DFT results

Q: What does PET-MAD-S 1.6 (machine-learned potential) give for ordered SnZn2S0.5Se2.5 (Cm)?
A: The formation energy is -0.66 eV/atom.

Q: What does PBEsol give for TiNi7 (P-6m2)?
A: The elastic modulus C33 is 388.2 GPa, the elastic modulus C44 is 68.10 GPa, the maximum atom-resolved spin moment is 0.329 μ_B, the Poisson's ratio from the Hill-averaged bulk and shear moduli is 0.334, the longitudinal wave velocity of the polycrystalline aggregate is 6.139 km s⁻¹ and the speed of sound (shear waves, polycrystal) is 3.067 km s⁻¹.